Au₃GeSr in #129
functional: r2SCAN meta-GGA
states at the Fermi level: 0.43 per eV per atom

barium dysprosium niobate (Ba₂DyNbO₆) in #225
functional: r2SCAN meta-GGA
shear modulus: 86.6 GPa
Young's modulus: 218 GPa
Poisson ratio: 0.26
density: 6.86 g/cm³
hydrostatic bulk modulus: 151 GPa
universal anisotropy index: 0.27
measured: density = 6.89 g/cm³

C8H12Br2O4 in P21/c
functional: r2SCAN+rVV10
formation energy: -0.39 eV/atom

Co₃F₅O in #38
functional: r2SCAN+U
electron density of states mass: 12 m_e
effective density of conduction states at 300 K: 1e+21 per cm³
distance to the next conduction band of its spin: 0.14 eV
distance to the conduction bottom of the other spin: 2.19 eV
hole mass: 14 m_e
hole density of states mass: 8.4 m_e